Computed values

[r2SCAN on HSE06 geometries] monoclinic zirconium(IV) oxide, Ti on the Zr site next to a missing O atom, charge -1, spin 1/2, on the O site with 3 Zr at a mean 2.09 Å, about C1 symmetry, nucleus: Zr with 6 O at 2.04 to 2.29 Å, 3.36 Å from the atom with the most spin (remark: not checked against measurements; the sign means little, as η is near 1): quadrupole coupling eQVzz/h of ⁹¹Zr = 32.3 MHz